Computed values

rVV10 predicts that TiMo3S2Se6 (P3m1, trigonal) (-4.5% biaxial strain parallel to (0001)) has a near-Fermi-level density of states (DOS, window half-width ≈ 0.4 eV) of 0.271 states/eV per atom, an elastic strain energy of 53.81 meV per atom and an average in-plane stress (tensile positive) of -9.496 GPa. HSE predicts that Al7N2P5 (R3m, rhombohedral) has a theoretical E_gap of 1.03 eV. MS2 gives infinite-layer CaCuO2 (-1.6% biaxial strain parallel to (110)) a near-Fermi-level density of states (DOS, window half-width ≈ 0.2 eV) of 0.171 states/eV per atom, an average Fermi velocity of 6.869 10⁵ m/s, an elastic strain energy of 5.330 meV per atom and an average in-plane stress (tensile positive) of -4.773 GPa. MACE-MPA-0 (machine-learned potential) gives Mn2CoSn (F-43m, cubic) (under uniaxial strain of -2.4% in the [111] direction) a V/N of 13.6 Å³/atom.